Calculated properties

Formula; Space group; Theory; Lightness (L*); Colour parameter a*; Yellowness (b*); C* value in CIELAB color space
Zr6AlO; R-3; r2SCAN; 78; 1; 3; 3
Ca3Pt8Cu; R3m; r2SCAN; 81; 0.00; 3; 3
PdCuZn2; P4/mmm; r2SCAN; 85; 3; 28; 28
Pd5CuGa6; Cmmm; r2SCAN; 81; -1; 8; 8
ScAgAl; P-6m2; r2SCAN; 77; 4; 7; 8
ZrInBi; I4/mmm; r2SCAN+rVV10; 78; -2; 2; 3
Ru2HfGa; P4/mmm; r2SCAN; 75; -2; -1; 2
Y3Rh2Cu; P4/mmm; r2SCAN; 74; 4; 10; 11
BaPdZn; P2_13; r2SCAN; 76; 5; 3; 5
Co2NiCuN; P4/mmm; r2SCAN; 74; 1; 7; 8
CoNiPt; I4mm; r2SCAN; 87; -2; 4; 4
ScZr4In5; P4/mmm; r2SCAN; 74; 2; 0.00; 2
NiMn2Se4; Fd-3m; r2SCAN; 67; -2; -1; 3
Y4Ni3In16; P4/mmm; r2SCAN; 84; -1; 1; 1
ScPdGe; P-62m; r2SCAN; 73; 3; 2; 4
IrPd2Sb6; P-31m; r2SCAN; 83; 0.00; 0.00; 0.00